| crystal | symmetry | case | method | remark | result |
|---|---|---|---|---|---|
| In₂Li₂GeS₆ | Cc | conduction electrons | r2SCAN+SOC | - | maximum S²σ/τ at 300 K 2.7 ×10¹⁰ W/(m K² s); maximum S²σ/τ at 600 K 7.6 ×10¹⁰ W/(m K² s); maximum S²σ/τ at 900 K 13 ×10¹⁰ W/(m K² s) |
| AlIn₇As₈ | F-43m | positive charge carriers (holes) | r2SCAN+SOC | The undoped crystal's own electrons and holes change the coefficient by 10 μV/K or more up to 10¹⁸ per cm³ at 600 K and up to 10¹⁹ at 900 K, and the second set's often at heavier doping and lower temperature too. Those values, of which some even have their sign reversed, hang on the gap, and on giving electrons and holes the same relaxation time. r2SCAN usually makes a gap too narrow. HSE06 gives these bands a gap of 0.63 eV | maximum PF/τ at 300 K with a Seebeck coefficient of at least 100 μV/K in magnitude 6.5 ×10¹⁰ W/(m K² s); maximum PF/τ at 600 K with a Seebeck coefficient of at least 100 μV/K in magnitude 27 ×10¹⁰ W/(m K² s) |